amorphous indium-gallium oxide (1:5 In:Ga), 14 non-hydroxyl O atoms (those within 4 Å of the defect) at interstitial H (charge +1; as a hydroxyl; nearest metals Ga at 2.3 Å, Ga at 2.6 Å, Ga at 2.6 Å, Ga at 2.7 Å and Ga at 2.9 Å); r2SCAN (remark: not checked against measurements; a learned potential made the glass; without the cell's charged background, about 0.2 eV higher per unit of positive charge); mean initial-state O 1s binding-energy shift (relative to the same atoms without the defect) 0.18 eV
amorphous HfO2 surface with an OH density of 6.7 nm⁻², reaction [C4H10O3P]H* + Hf(OtBu)4 → [C4H10O3P]Hf(OtBu)3* + tBuOH (Hf(OtBu)4 = tetrakis(tert-butoxo)hafnium) at a full inhibitor layer of butylphosphonic acid (bound by BuPO3H2 + OH* → PC4H10O3* + H2O; 3.3 per nm²), cell footprint 1.19 nm²; r2SCAN+rVV10 (remark: not checked against measurements; one patch of a glass that a learned potential made); transition-state energy (relative to the separated reactants) 0.26 eV; reaction energy (from the separated reactants to the adsorbed products) -0.02 eV; reaction energy (from the separated reactants to the separated products) 0.42 eV
AlF(NH2)⁺ + F + 2e⁻ channel in electron ionization of gaseous AlF2(NH2); ωB97M-V//ωB97X-D3(BJ) (remark: not checked against measurements); thermochemical threshold energy at 0 K 14.28 eV
amorphous InGaZnO4 generated with a cooling rate of 270 K/ps, O atom (bonded to 2 In and 1 Zn; 3.39 Å from the defect) at an O vacancy (charge 0; the missing O was bonded to 1 In and 3 Zn; nearest metals In at 1.4 Å, Zn at 1.7 Å, Zn at 2.1 Å, Zn at 2.4 Å and Ga at 3.7 Å); r2SCAN (remark: not checked against measurements; a learned potential made the glass; with the core hole its sign may differ); initial-state O 1s binding-energy shift (relative to its element's mean in the defect-free film) 0.04 eV; initial-state O 1s binding-energy shift (relative to the same atom without the defect) 0.37 eV